Computed values

RPBE ΔSCF on r2SCAN+rVV10 geometries run on (110) surface of molybdenum with a 2×1 superstructure of oxygen in threefold hollows at half-monolayer coverage, surface O atom (bonded to 3 Mo, and to Mo of the adsorbate; level with the adsorbate-free surface's top heavy atom; one of 2 alike) beside reacted MoOCl4 (split into Cl3MoO (on Mo and O) and Cl (on Mo)), coverage 0.89 per nm² (remark: its lab check passed, but had no case like this; other products may be lower) finished: core-level O 1s binding energy (from the Fermi level, calibrated to one measured line) = 530.41 eV
HSE06 on r2SCAN geometries run on amorphous InGaZnO4, O atom (bonded to 2 Ga and 1 Zn; to 2 Ga and 2 Zn without the defect; 2.24 Å from the defect) at an O vacancy (charge +2; the missing O was bonded to 2 Ga and 1 Zn; nearest metals Zn at 1.8 Å, Ga at 2.2 Å, Ga at 2.3 Å, Zn at 2.9 Å and Zn at 3.4 Å) (remark: such values missed their lab check; a learned potential made the glass) finished: quadrupole coupling C_Q of ¹⁷O = 5.49 MHz